Simulation summary

## otherwise hydrogen-terminated Si(001) 2x1 surface, reaction CH3* + H* → CH4(g) (recombinative desorption) at neighbouring atoms of two dimers in one row (Si-CH3 and Si-H), 2.36 nm² surface cell
r2SCAN+rVV10 results
remark: this method missed its lab check on barriers; a state with two lone dangling bonds may have a lower, spin-polarized form
reaction barrier: 3.09 eV
backward barrier from the adsorbed products: 1.11 eV